Task: estimate the rev-vdW-DF2 with spin-orbit coupling result for a 6-layer stack of WSe2 in AbA BcB AbA CaC AbA BcB stacking (sites lettered from the bottom, anions in capitals) (remark: not checked against measurements).
Answer: avg. ESP at layer 2 atoms minus avg. ESP at layer 1 atoms (bottom-up numbering) -40.4 mV, avg. ESP at layer 3 atoms minus avg. ESP at layer 2 atoms (bottom-up numbering) 51.1 mV, avg. ESP at layer 4 atoms minus avg. ESP at layer 3 atoms (bottom-up numbering) 51.6 mV, avg. ESP at layer 5 atoms minus avg. ESP at layer 4 atoms (bottom-up numbering) -51.8 mV and avg. ESP at layer 6 atoms minus avg. ESP at layer 5 atoms (bottom-up numbering) -61.5 mV